Simulation summary

crystal; symmetry; system; method; V/N [Å3/atom]
BaH2GeO4; I-42d; at 6 GPa; PET-OMAD-S (machine-learned potential); 11.8
Sr2TiNbO6; P4/mmm; +2.4% uniaxial strain along [110]; PET-MAD-S 1.6 (machine-learned potential); 12.7